{"compound": "tetragonal Zn2MgS3", "space_group": "I-4m2", "system": "(100) surface, 7.7 Å film", "method": "r2SCAN+D4", "electron affinity χ [eV]": 3.23}